Compound; System; Method; ⟨r(Y–O_lig)⟩ [Å]; Mean bond length from Y to the ligand's OH [Å]; ⟨r(Y–OH2)⟩ [Å]; Number of hydrogen bonds donated to outer-sphere water molecules; Number of hydrogen bonds accepted from outer-sphere water molecules
Y(HO2)2(H2O)5⁺ (aq); "tricapped trigonal prismatic, singlet, ligand bound by 2 O and 2 OH, protonated at coordinated O ×2; ligand, in any protonation state: peroxide"; B3LYP-D4/C-PCM with 12 explicit outer waters; 2.311; 2.450; 2.457; 11; 6